Calculations on hexagonal TaRuCo (space group P6$_{3}$/mmc) (uniaxial [0001] strain of +3%, laterally clamped) with HSE yield an electronic DOS in a window of about ±0.2 eV centered on the Fermi energy of 0.369 states/eV per atom, a strain energy per atom of 17.72 meV per atom and a uniaxial stress (tension positive) of 13.33 GPa.

Calculations on La3In2Ga (space group P-3m1) with r²SCAN yield an electronic DOS in a window of about ±0.2 eV centered on the Fermi energy of 0.491 states/eV per atom.

Calculations on rhombohedral Nb$_{2}$TaMo$_{4}$ (space group R3m) with optB86b-vdW yield an electronic DOS in a window of about ±0.2 eV centered on the Fermi energy of 0.527 states/eV per atom.

With HSE, we obtain for tetragonal RhIn$_{2}$ (space group P4/mmm) (at the lattice parameters of CoIn$_{2}$) an electronic DOS in a window of about ±0.2 eV centered on the Fermi energy of 0.339 states/eV per atom and an average band velocity magnitude at E$_{F}$ of 10.23 10⁵ m/s.

Calculations on monoclinic BiIn$_{2}$SbTe$_{6}$ (space group Cm) (+4.5% shear deformation between [100] and [010]) with OFR2 (remark: doubtful: the k-mesh, or the interpolation on it, may be too coarse) yield an electronic DOS in a window of about ±0.2 eV centered on the Fermi energy of 0.091 states/eV per atom.

Calculations on hexagonal V$_{6}$Ge$_{2}$P (space group P$\bar{6}$2m) with vdW-DF-cx yield an electronic DOS in a window of about ±0.2 eV centered on the Fermi energy of 1.037 states/eV per atom.

With MS-B86bl, we obtain for orthorhombic Pt$_{5}$IrSi$_{3}$ (space group Amm2) an electronic DOS in a window of about ±0.2 eV centered on the Fermi energy of 0.440 states/eV per atom.

Calculations on Ir2PtNi (space group I-4m2) (-0.75% biaxial strain in the (001) plane) with WC yield an electronic DOS in a window of about ±0.2 eV centered on the Fermi energy of 1.154 states/eV per atom and an average band velocity magnitude at E$_{F}$ of 3.453 10⁵ m/s.

Calculations on Nb5Cu (space group Cmmm) with GGA-PBEsol yield an electronic DOS in a window of about ±0.2 eV centered on the Fermi energy of 1.052 states/eV per atom, a modulus of rigidity (Hill average) of 53.60 GPa, a VRH Young's modulus of 146.3 GPa, a Poisson's ratio ν$_{H}$ in the Hill approximation of 0.365, a polycrystalline longitudinal elastic wave velocity v$_{l}$ of 5.347 km/s and a transverse wave speed c$_{T}$ in a polycrystalline solid of 2.466 km/s.

With HSE, we obtain for orthorhombic LuO$_{3}$ (space group Cmcm) (+2% (001) biaxial strain, out-of-plane dimension fixed) an electronic DOS in a window of about ±0.2 eV centered on the Fermi energy of 0.310 states/eV per atom, a strain energy per atom of 5.732 meV per atom and an average in-plane stress (tensile positive) of 3.788 GPa.

With optB88-vdW, we obtain for orthorhombic Hf$_{2}$Nb$_{2}$CN (space group Cmmm) (at the lattice parameters of Hf$_{2}$Zr$_{2}$CN) an electronic DOS in a window of about ±0.2 eV centered on the Fermi energy of 0.560 states/eV per atom.

Calculations on cubic Ca$_{3}$GaO (space group Pm$\bar{3}$m) (+1.6% (001) biaxial strain, out-of-plane dimension fixed) with HSEsol yield an electronic DOS in a window of about ±0.2 eV centered on the Fermi energy of 0.519 states/eV per atom, a strain energy per atom of 4.686 meV per atom and an average in-plane stress (tensile positive) of 2.082 GPa.

With r²SCAN, we obtain for Nb3MoRu2 (space group Cmmm) (-0.75% biaxial strain in the (001) plane) an electronic DOS in a window of about ±0.2 eV centered on the Fermi energy of 0.676 states/eV per atom, a strain energy per atom of 2.406 meV per atom and an average in-plane stress (tensile positive) of -3.155 GPa.

With HSE, we obtain for TaAgInSn (space group Pmmm) an electronic DOS in a window of about ±0.2 eV centered on the Fermi energy of 0.562 states/eV per atom and an average band velocity magnitude at E$_{F}$ of 5.112 10⁵ m/s.

Calculations on hexagonal ZrO with HSE yield an electronic DOS in a window of about ±0.2 eV centered on the Fermi energy of 0.017 states/eV per atom.

Calculations on hexagonal BaLaGa$_{4}$ (space group P6/mmm) with r²SCAN+D4 yield an electronic DOS in a window of about ±0.2 eV centered on the Fermi energy of 0.415 states/eV per atom.

With HSE, we obtain for Y2Co4AlGa3 (space group Amm2) an electronic DOS in a window of about ±0.2 eV centered on the Fermi energy of 0.368 states/eV per atom.

With GGA-PBEsol, we obtain for cubic TaRuCu$_{4}$ (space group F$\bar{4}$3m) an electronic DOS in a window of about ±0.2 eV centered on the Fermi energy of 0.633 states/eV per atom, a modulus of rigidity (Hill average) of 86.91 GPa, a VRH Young's modulus of 231.1 GPa, an elastic constant C$_{11}$ of 370.0 GPa, an elastic constant C$_{12}$ of 154.4 GPa and an elastic constant C$_{44}$ of 75.21 GPa.

Calculations on NaCl-type GaTe (+2.25% (001) biaxial strain, out-of-plane dimension fixed) with GGA-PBEsol yield an electronic DOS in a window of about ±0.2 eV centered on the Fermi energy of 0.421 states/eV per atom, an average band velocity magnitude at E$_{F}$ of 10.84 10⁵ m/s, a strain energy per atom of 9.104 meV per atom and an average in-plane stress (tensile positive) of 2.686 GPa.

With r²SCAN, we obtain for hexagonal TiAgZn (space group P$\bar{6}$m2) an electronic DOS in a window of about ±0.2 eV centered on the Fermi energy of 0.653 states/eV per atom and an average band velocity magnitude at E$_{F}$ of 3.470 10⁵ m/s.

Calculations on tetragonal Zr$_{4}$AgGa (space group I422) (uniaxially strained by -0.8% along [100]) with HISS yield an electronic DOS in a window of about ±0.2 eV centered on the Fermi energy of 0.763 states/eV per atom.

With WC, we obtain for cubic AuLi (space group P2$_{1}$3) an electronic DOS in a window of about ±0.2 eV centered on the Fermi energy of 0.235 states/eV per atom.

Calculations on tetragonal ZrPb$_{2}$CGe$_{2}$ (space group I$\bar{4}$m2) with HSE yield an electronic DOS in a window of about ±0.2 eV centered on the Fermi energy of 0.236 states/eV per atom.

Calculations on monoclinic Au$_{2}$HgSnS$_{3}$Te (space group Cm) with LDA yield an electronic DOS in a window of about ±0.2 eV centered on the Fermi energy of 0.128 states/eV per atom.